compound	system	theory	remark	result
bare (10-10) face of GaN	F atom (bonded to Xe) of intact adsorbed XeF2, coverage 1.01 per nm²	PBEsol ΔSCF on r²SCAN+rVV10 geometries	not checked against measurements; at best metastable, as a reacted form is lower; less sure, as electrons probably drifted into a level that the hole pulls down	core-level F 1s binding-energy shift (relative to F bonded to Xe in gaseous XeF2) -3.17 eV
(3NH2 + NH3)/AlN(0001) with one adsorbate on each top-layer Al	F atom (in C4HF5; bonded to C; F-C 1.39 Å; one of 3 alike) of reacted hexafluorobutadiene (split into C4HF5 (with H from the slab, on N) and F (with no bond to the surface)), coverage 1.00 per nm²	r²SCAN ΔSCF on r²SCAN+rVV10 geometries	not checked against measurements; the slab has an unscreened polarization field; other products may be lower	core-level F 1s binding-energy shift (relative to F bonded to C in gaseous C4F6, a mean over 6 such atoms) -4.25 eV; initial-state part of the F 1s shift (relative to F bonded to C in gaseous C4F6, a mean over 6 such atoms) -2.79 eV; final-state (screening) part of the F 1s shift (relative to F bonded to C in gaseous C4F6, a mean over 6 such atoms) -1.46 eV